Computed values

At the DFT-PBEsol level, W₃Ti₃C₄ (P3m1) shows a volume of 12.0 Å^3/atom.